Simulation summary

Within HSE06, a vacancy–aluminum defect pair (Va_{O}–Al_{Hf}) in monoclinic HfO2 (charge 0, spin 1/2, on the O site with 3 Hf at a mean 2.08 Å, about C1 symmetry, nucleus: O with 3 Hf at 2.05 to 2.13 Å, 4.51 Å from the atom with the most spin) is found to have a ¹⁷O isotropic hyperfine coupling constant of -12.4 MHz, an anisotropic part b of the ¹⁷O hyperfine interaction (A∥ = a_iso + 2b) of -4.12 MHz, a ¹⁷O nuclear quadrupole coupling e²Qq/h of 1.94 MHz, an asymmetry parameter η of 0.20, a spin density integrated over the atom's Voronoi cell of 0.055 electrons and a s contribution to the site's PAW-sphere spin magnetisation of 0.001 electrons.
Within r2SCAN on HSE06 geometries, a hydrogen–vacancy defect pair (H_{i}–Va_{Sr}) in antiferrodistortive SrTiO3 (charge 0, spin 1/2, about C1 symmetry, nucleus: O with 2 Ti at 1.88 to 1.98 Å and 3 Sr at 2.70 to 2.78 Å, 2.76 Å from the atom with the most spin) (remark: this charge is never the stable one; some of the distortion may be the host's own; in a test radical the isotropic part was over 25% off the all-electron value) is found to have a ¹⁷O isotropic hyperfine coupling constant of -8.95 MHz and an anisotropic part b of the ¹⁷O hyperfine interaction (A∥ = a_iso + 2b) of -9.33 MHz.